Computed values

Within LAK on r2SCAN geometries, an O atom (bonded to 2 In and 1 Ga; 2.83 Å from the defect) at an O vacancy holding two H (charge +2; as one H on metal and a hydroxyl; the missing O was bonded to 3 In and 1 Ga; nearest metals Ga at 1.9 Å, In at 2.3 Å, In at 2.4 Å, In at 2.6 Å and In at 3.5 Å) in reduced-density amorphous InGaZnO4 (ρ = 5.53 g cm⁻³) (remark: such values missed their lab check; a learned potential made the glass; includes a lasting rearrangement of the glass; the sign means little, as η is near 1) is found to have a C_Q (e²qQ/h) of ¹⁷O of -3.96 MHz.